Crystal	Symmetry	Method	Result
Zr7Zn	Fm-3m	DFT-r2SCAN	field gradient Vzz (Zn) 0.00 ×10²¹ V/m²
tetragonal barium nickel antimonide BaNi2Sb2	I4/mmm	DFT-r2SCAN	calculated band gap with spin-orbit coupling 0.00 eV
orthorhombic magnesium cobalt oxide Mg3Co2O7	Cmc2_1	r2SCAN+U	formation energy -1.9 eV/atom
orthorhombic potassium palladium oxide K3PdO2	Pnnm	DFT-HSE06	calculated band gap 1.9 eV
orthorhombic yttrium palladium germanide Y2Pd3Ge5	Ibam	DFT-r2SCAN	volume 18 Å³/atom
rhombohedral sodium barium vanadium oxide Na2BaV2O7	R32	r2SCAN shifted to the HSE06 gap	refractive index at long wavelengths 1.71; electronic permittivity 2.92; refractive index at 589 nm 1.75; birefringence at long wavelengths 0.056; birefringence at 589 nm 0.055; Abbe number 26
monoclinic intermetallic Hf2Cr3Mn	C2/m	DFT-r2SCAN	magnetisation 0.008 T; spin polarisation at Fermi level -12 %
orthorhombic intermetallic Ni4IrZn3	Pmma	DFT-r2SCAN	resistivity times mean free path along worst axis 32.1 ×10⁻¹⁶ Ω m²